B on Ga's site next to interstitial Be in wurtzite GaN in P63mc (charge +2, Cs symmetry, local vibrational mode: the 2nd highest of 13, mainly a stretch of N-Be) was studied in RPBE at r2SCAN's lattice, where its harmonic wavenumber equals 850 cm^-1. Within PBEsol at r2SCAN's lattice, the C-H pair (C_{O}–H_{i}) in o-hafnium(IV) oxide in Pca2_1, no. 29 (charge +1, at a 3-fold site of O, C1 symmetry, local vibrational mode: the 2nd highest of 4, a bend or wag of H across its bond to C) is found to have a harmonic wavenumber of 1184 cm^-1. The Si-vacancy pair (Si_{Ga}–V_{Ga}) in gallium monophosphide (charge 0, Cs symmetry, local vibrational mode: the 3rd highest of 4) was studied in PBEsol at r2SCAN's lattice (remark: the ground state's spin is unsure), where its harmonic wavenumber for a supercell of 64 lattice sites with single-k-point sampling equals 426 cm^-1. Within PBEsol, the band of the Al-O stretch of OH bonded to Al and In (2 modes per cell) at the reacting site before the step O-H* + O-AlMe2* → (O)2AlMe* + CH4 (earlier: AlMe3 monomer binds at O-H and loses Me as CH4) on a-InGaZnO4 surface at a coverage of 6.9 OH/nm² (1.2 nm² cell) (remark: such values missed their lab check in r2SCAN+rVV10; one small patch, and a learned potential made the glass) is found to have an ω_harm (intensity-weighted mean) of 507 cm^-1.